rev-vdW-DF2 on r2SCAN+rVV10 geometries gives one Ca atom on free-standing monolayer 1T-HfS2 with one S vacancy in the upper face (remark: the same calculation in r2SCAN+rVV10 missed its lab check; a site away from the opening is lower) a binding energy at the most stable site, relative to the free atom (positive = bound) of 3.08 eV and a most favourable site energy, adatom on the perfect sheet taken as zero of 0.39 eV.
RPBE on r2SCAN+rVV10 geometries predicts that single Ta atom on suspended pristine single-layer 1H-MoS2, 2% biaxial tension applied (remark: the same calculation in r2SCAN+rVV10 missed its lab check; a lower state that displaces an atom of the sheet isn't counted) has a binding energy at the most stable site, relative to the free atom (positive = bound) of 3.65 eV.
PBEsol on rescaled r2SCAN geometries gives the Ru-Cl pair (Ru on Mo's site and Cl on Mo's site) in Mo (Im-3m, No. 229) (3.25 Å pair in a 108-site cell, parent sites 3.15 Å apart, 2 host atoms common to both first shells) (remark: the same calculation in r2SCAN missed its lab check on indium's pairs in Cu and Ag) a binding energy (positive for attraction) of 0.298 eV.
r²SCAN predicts that the C-C pair (interstitial C) in RuAl (Pm-3m) (CsCl type structure, 108-site supercell, 3.06 Å apart, sharing 2 host neighbours, each C beside 2 Al and 4 Ru) (remark: not checked against measurements) has a binding energy (positive for attraction) of -0.213 eV.
RPBE on rescaled r2SCAN geometries predicts that the O-P pair (interstitial O and P on Ru's site) in Ru (P6_3/mmc, No. 194) (96-site supercell, pair distance 3.31 Å, no shared host neighbors, O coordinated to 4 Ru) (remark: not checked against measurements) has a binding energy (positive for attraction) of 0.069 eV.
rev-vdW-DF2 on r2SCAN+rVV10 geometries gives single Cs atom on suspended single-layer GaSe with one V_Se in the top face (remark: the same calculation in r2SCAN+rVV10 missed its lab check) a binding energy at the most stable site, relative to the free atom (positive = bound) of 2.28 eV and a most favourable site energy, adatom on the perfect sheet taken as zero of -0.82 eV.
PBEsol on rescaled r2SCAN geometries gives the Cu-O pair (Cu on Al's site and interstitial O) in Al (Fm-3m, No. 225) (supercell of 108 sites, pair distance 3.33 Å, 2 shared host neighbours, O with 4 neighbouring Al) (remark: not checked against measurements; may not be converged with the k-mesh) a binding energy (positive for attraction) of 0.020 eV.
RPBE on r2SCAN+rVV10 geometries gives one Ga atom on free-standing monolayer 1H-WSe2 with a vacancy of one W and three of its Se neighbours (cut from the upper face) (remark: the same calculation in r2SCAN+rVV10 missed its lab check) a binding energy at the most stable site, relative to the free atom (positive = bound) of 2.32 eV, a ΔETS for atom permeation, referenced to the gas-phase atom of -1.41 eV, a most favourable site energy, adatom on the perfect sheet taken as zero of -1.85 eV and a saddle-point energy for permeation through the sheet, relative to an adatom on the pristine sheet of -0.94 eV.
RPBE on r2SCAN+rVV10 geometries predicts that isolated Hf atom on defective free-standing ML 1T-TiS2 (one V_S, upper S sublayer) (remark: the same calculation in r2SCAN+rVV10 missed its lab check; the atom pulls one of the sheet's from its place) has a binding energy at the most stable site, relative to the free atom (positive = bound) of 5.80 eV, a ΔETS for atom permeation, referenced to the gas-phase atom of -4.58 eV, a most favourable site energy, adatom on the perfect sheet taken as zero of 0.20 eV and a saddle-point energy for permeation through the sheet, relative to an adatom on the pristine sheet of 1.43 eV.
r2SCAN+rVV10 gives single Zn atom on suspended single-layer GaSe with one V_Se in the top face (remark: this method missed its lab check; may not be converged; a lower state that displaces an atom of the sheet isn't counted) a binding energy at the most stable site, relative to the free atom (positive = bound) of 0.96 eV, an energy at the most stable site relative to bulk Zn of 0.72 eV and a most favourable site energy, adatom on the perfect sheet taken as zero of -0.83 eV.
RPBE on rescaled r2SCAN geometries predicts that the Mg-Mg pair (Mg on Cu's site) in Cu (Fm-3m) (108-site supercell, 4.39 Å apart, on lattice sites 4.37 Å apart, sharing 2 host neighbours) (remark: the same calculation in r2SCAN missed its lab check on indium's pairs in Cu and Ag) has a binding energy (positive for attraction) of 0.005 eV.
r2SCAN+rVV10 gives single Sr atom on free-standing ML 1H-MoS2 with a pair of nearest-neighbour vacant S columns (remark: this method missed its lab check; a lower state that displaces an atom of the sheet isn't counted) a binding energy at the most stable site, relative to the free atom (positive = bound) of 4.63 eV, an energy at the most stable site relative to bulk Sr of -2.65 eV and a most favourable site energy, adatom on the perfect sheet taken as zero of -2.87 eV.
RPBE on rescaled r2SCAN geometries gives the Mn-Mn pair (Mn on Rh's site) in Rh (Fm-3m) (108-site supercell, 4.65 Å apart, on lattice sites 4.66 Å apart, sharing 2 host neighbours, antiparallel moments) (remark: the same calculation in r2SCAN missed its lab check on indium's pairs in Cu and Ag) a binding energy (positive for attraction) of -0.002 eV.
rev-vdW-DF2 on r2SCAN+rVV10 geometries predicts that one Mn atom on free-standing pristine monolayer 1H-WSe2, at 2% biaxial tension (remark: the same calculation in r2SCAN+rVV10 missed its lab check) has a binding energy at the most stable site, relative to the free atom (positive = bound) of 1.16 eV and a ΔETS for atom permeation, referenced to the gas-phase atom of 0.29 eV.
HSE06+rVV10 on r2SCAN+rVV10 geometries gives V adatom on free-standing O-doped 1H-MoSe2 monolayer (one upper-face Se replaced by O) (remark: the same calculation in r2SCAN+rVV10 missed its lab check; a lower state that displaces an atom of the sheet isn't counted) a binding energy at the most stable site, relative to the free atom (positive = bound) of 2.43 eV and a most favourable site energy, adatom on the perfect sheet taken as zero of -0.83 eV.
RPBE on r2SCAN+rVV10 geometries gives one Cd atom on free-standing pristine monolayer GaSe (remark: the same calculation in r2SCAN+rVV10 missed its lab check) a binding energy at the most stable site, relative to the free atom (positive = bound) of -0.16 eV and a ΔETS for atom permeation, referenced to the gas-phase atom of 2.64 eV.
HSE06+rVV10 on r2SCAN+rVV10 geometries predicts that Re adatom on free-standing O-doped 1H-MoSe2 monolayer (one upper-face Se replaced by O) (remark: the same calculation in r2SCAN+rVV10 missed its lab check) has a binding energy at the most stable site, relative to the free atom (positive = bound) of 3.24 eV, a ΔETS for atom permeation, referenced to the gas-phase atom of -1.32 eV, a most favourable site energy, adatom on the perfect sheet taken as zero of -2.22 eV and a saddle-point energy for permeation through the sheet, relative to an adatom on the pristine sheet of -0.31 eV.
RPBE on rescaled r2SCAN geometries gives the As-H pair (As on Si's site and interstitial H) in NiSi (Pnma, No. 62) (MnP structure type, 96 lattice sites, pair separation 3.39 Å, no common host nearest neighbours, H with 3 Ni and 2 Si nearest neighbours) (remark: not checked against measurements) a binding energy (positive for attraction) of -0.017 eV.
HSE06-D3(BJ) on r2SCAN+rVV10 geometries gives one F atom on free-standing pristine hexagonal bilayer SiO2 (remark: barely checked against measurements) a binding energy at the most stable site (relative to the free atom, positive if bound) of 0.81 eV and a deepest-site binding energy relative to ½ F2 (negative if favourable) of -0.05 eV.
r²SCAN gives the Cl-O pair (Cl off-centre on a vacant Al site and interstitial O) in CuAl2 (I4/mcm, No. 140) (θ phase, 96-atom host supercell, pair separation 2.80 Å, 1 common host neighbor, Cl coordinated by 3 Al and O by 3 Al) (remark: not checked against measurements; the lone Cl has another site of nearly the same energy; may include binding to the vacancy beside Cl; may not be converged with the k-mesh) a binding energy (positive for attraction) of -0.039 eV.
HSE06+rVV10 on r2SCAN+rVV10 geometries predicts that one strontium atom on free-standing monolayer 1H-WS2 with a vacancy of one tungsten and all its six sulfur neighbours (remark: the same calculation in r2SCAN+rVV10 missed its lab check; the empty opening is metastable) has a binding energy at the most stable site, relative to the free atom (positive = bound) of 5.51 eV, a ΔETS for atom permeation, referenced to the gas-phase atom of -4.64 eV, a most favourable site energy, adatom on the perfect sheet taken as zero of -4.47 eV and a saddle-point energy for permeation through the sheet, relative to an adatom on the pristine sheet of -3.60 eV.
rev-vdW-DF2 on r2SCAN+rVV10 geometries gives isolated Pb atom on defective free-standing ML 1T-PtSe2 (one V_Se, upper Se sublayer) (remark: the same calculation in r2SCAN+rVV10 missed its lab check; may not be converged) a binding energy at the most stable site, relative to the free atom (positive = bound) of 3.67 eV, a ΔETS for atom permeation, referenced to the gas-phase atom of -1.03 eV, a most favourable site energy, adatom on the perfect sheet taken as zero of -2.01 eV and a saddle-point energy for permeation through the sheet, relative to an adatom on the pristine sheet of 0.63 eV.
r²SCAN predicts that the Mn-H pair (Mn on Co's site and interstitial H) in Co (Fm-3m, No. 225) (supercell of 108 sites, pair distance 3.05 Å, 3 shared host neighbours, H with 6 neighbouring Co) (remark: not checked against measurements; r2SCAN overstates cobalt's moment) has a binding energy (positive for attraction) of 0.010 eV.
r2SCAN+rVV10 gives single Re atom on S-deficient freestanding monolayer 1T-ZrS2, with a closest pair of S atoms removed from the top and bottom surfaces (remark: this method missed its lab check; includes a lasting relaxation of the sheet; the empty opening is metastable) a binding energy at the most stable site, relative to the free atom (positive = bound) of 5.51 eV, a ΔETS for atom permeation, referenced to the gas-phase atom of -4.27 eV, an energy at the most stable site relative to bulk Re of 2.45 eV, a saddle-point energy for Re permeation through the sheet, relative to bulk Re of 3.69 eV, a most favourable site energy, adatom on the perfect sheet taken as zero of -1.15 eV and a saddle-point energy for permeation through the sheet, relative to an adatom on the pristine sheet of 0.08 eV.
r2SCAN+rVV10 gives one Si atom on free-standing graphene with a divacancy whose 4 rim atoms are replaced by N (remark: barely checked against measurements) a binding energy at the most stable site (relative to the free atom, positive if bound) of 6.83 eV and an energy of the most stable site referenced to the pristine-sheet adatom of -6.26 eV.
rev-vdW-DF2 on r2SCAN+rVV10 geometries gives Hf adatom on free-standing O-doped 1H-MoTe2 monolayer (one upper-face Te replaced by O) (remark: the same calculation in r2SCAN+rVV10 missed its lab check; the atom pulls one of the sheet's from its place) a binding energy at the most stable site, relative to the free atom (positive = bound) of 5.76 eV and a most favourable site energy, adatom on the perfect sheet taken as zero of -3.91 eV.
RPBE on rescaled r2SCAN geometries predicts that the Mn-Mn pair (Mn on Ir's site) in Ir (Fm-3m, No. 225) (108-site supercell, pair separation 2.73 Å, ideal site separation 2.72 Å, 4 common host neighbors, antiparallel spins) (remark: the same calculation in r2SCAN missed its lab check on indium's pairs in Cu and Ag) has a binding energy (positive for attraction) of -0.043 eV.
rev-vdW-DF2 on r2SCAN+rVV10 geometries predicts that one In atom on free-standing monolayer graphene with a single C vacancy at 2% biaxial stretching (remark: the same calculation in r2SCAN+rVV10 missed its lab check) has a binding energy at the most stable site, relative to the free atom (positive = bound) of 2.77 eV, a ΔETS for atom permeation, referenced to the gas-phase atom of 0.25 eV, a most favourable site energy, adatom on the perfect sheet taken as zero of -1.65 eV and a saddle-point energy for permeation through the sheet, relative to an adatom on the pristine sheet of 1.37 eV.
HSE06+rVV10 on r2SCAN+rVV10 geometries gives single Cr atom on S-deficient freestanding monolayer 1T-SnS2, with a closest pair of S atoms removed from the top and bottom surfaces (remark: the same calculation in r2SCAN+rVV10 missed its lab check; a lower state that displaces an atom of the sheet isn't counted) a binding energy at the most stable site, relative to the free atom (positive = bound) of 3.19 eV and a most favourable site energy, adatom on the perfect sheet taken as zero of -0.39 eV.
rev-vdW-DF2 on r2SCAN+rVV10 geometries gives one S atom on free-standing monolayer 1H-MoS2 with O in place of one S of the upper face (remark: barely checked against measurements; a lower state that displaces an atom of the sheet isn't counted) a binding energy at the most stable site (relative to the free atom, positive if bound) of 2.11 eV and an energy of the most stable site referenced to the pristine-sheet adatom of 0.02 eV.
r2SCAN+rVV10 gives one gallium atom on free-standing monolayer 1H-MoSe2 with a vacancy of one molybdenum and all its six selenium neighbours (remark: this method missed its lab check; the empty opening is metastable) a binding energy at the most stable site, relative to the free atom (positive = bound) of 5.50 eV, an energy at the most stable site relative to bulk Ga of -2.47 eV and a most favourable site energy, adatom on the perfect sheet taken as zero of -4.25 eV.
HSE06-D3(BJ) on r2SCAN+rVV10 geometries predicts that one Br atom on free-standing monolayer h-BN with a four-atom hole (one N and its three neighbours) (remark: barely checked against measurements) has a binding energy at the most stable site (relative to the free atom, positive if bound) of 3.26 eV.